Calculated properties

ωB97M-V//ωB97X-D3(BJ) run on gaseous Cu(acac)(NMe3)⁺, cation of: (acetylacetonato)(trimethylamine)copper finished: ground-state spin multiplicity = 2
ωB97M-V//ωB97X-D3(BJ) run on gaseous Pt(CH3CH2O)F5 finished: ground-state spin multiplicity = 3